First-principles data

B2 RhZr / vdW-DF-cx / electronic DOS in a window of about ±0.2 eV centered on the Fermi energy 0.925 states/eV per atom / avg. Fermi velocity vF 5.593 10⁵ m/s
Ir2Ag3Cu2 (space group C2/m), on the lattice of Co2Ag3Cu2 / TM / electronic DOS in a window of about ±0.2 eV centered on the Fermi energy 0.861 states/eV per atom
tetragonal Cu8GeSn (space group P422, tetragonal) / DFT (PBEsol) / electronic DOS in a window of about ±0.2 eV centered on the Fermi energy 0.274 states/eV per atom
tetragonal BaPdSr3 (space group I4mm, tetragonal) / r2SCAN+SOC / electronic DOS in a window of about ±0.2 eV centered on the Fermi energy 0.663 states/eV per atom